Calculations on an In atom (neighbours O at 2.09, 2.16, 2.19 and 2.27 Å; H at 1.79 Å; nearest metal Ga at 2.99 Å; 1.79 Å from the defect) at an O vacancy holding two H (charge 0; as two H on metals; the missing O was bonded to 2 In, 1 Ga and 1 Zn; nearest metals In at 2.0 Å, Ga at 2.3 Å, In at 2.5 Å, Zn at 2.5 Å and Zn at 3.4 Å) in low-density amorphous InGaZnO4 (4.75 g/cm³) with LAK on r²SCAN geometries (remark: such values missed their lab check, which had only other elements; a learned potential made the glass) yield an indium-115 quadrupolar coupling C_Q of 189 MHz and an EFG asymmetry parameter η of 0.74.